First-principles data

## AlBeCu2LiTe4 in Pnma
DFT-r2SCAN results
modulus of rigidity (G): 25 GPa
E-modulus: 64 GPa

## V2TmK2RbO8 in P-3m1
DFT-HSE06 results
remark: 4f levels left out
theoretical band-gap energy: 4.98 eV

## CrIn28Mg3N32 in P3m1
DFT-r2SCAN results
crystallographic density Dx: 6.47 g/cm^3
energy above the convex hull of competing phases: 29 meV/atom
energy of cohesion: 3.75 eV atom⁻¹

## NaSr3CdAsS3 in R3m
DFT-r2SCAN results
modulus of rigidity (G): 31 GPa
E-modulus: 77 GPa

## Na2TeO3 in P2_1/c
DFT-HSE06 results
theoretical band-gap energy: 4.33 eV

## PtSr5Se4 in R-3m
r2SCANh results
theoretical band-gap energy: 2.37 eV

## CuNO3 in R-3c
DFT-r2SCAN results
bulk modulus K: 78 GPa

## CoGa3B4O12 in P-1
DFT-r2SCAN results
atomic volume: 8.4 Å³/atom

## Sr4Sb2O in I4mm
HSE06 with spin-orbit coupling results
difference between the direct and fundamental band gaps (HSE06+SOC): 0.13 eV
HSE06 energy gap without minus with spin-orbit interaction: 0.19 eV

## Bi2MoO6 in C2
r2SCAN+D4 results
crystallographic density Dx: 7.57 g/cm^3
energy above the convex hull of competing phases: 52 meV/atom
lab value: Bi2MoO6 (γ'', orthorhombic, metastable): density = 7.85 g/cm³ (X-ray density)

## Hf4N5 in I4/m, (100) surface
DFT-r2SCAN results
workfunction: 2.19 eV

## CsInS2 in C2
r2SCAN+rVV10 results
⟨γ⟩_Wulff: 0.32 J m⁻²
fractional area of the dominant set of symmetry-equivalent faces on the Wulff polyhedron: 54 %
flatness of the Wulff construction: 2.59